First-principles data

r2SCAN+rVV10 gives CeNI in P4/nmm an electron band mass of 19.00 m0.
r²SCAN predicts that TiMnIrGe in F-43m has a B0 of 240 GPa.